First-principles data

F-terminated amorphous Al2O3 (7.2 F nm⁻²), surface Al atom (bonded to F and 4 O, and to C of the adsorbate; 1.8 Å below the adsorbate-free surface's top heavy atom) beside intact adsorbed CO, coverage 0.90 per nm² | r²SCAN on r²SCAN+rVV10 geometries (remark: one small patch, and a learned potential made the glass; the surface is metastable, as it has a lower form) | Bader charge of Al (ground state): 2.52 e | Bader charge of Al (with the core hole, counting its charge): 2.96 e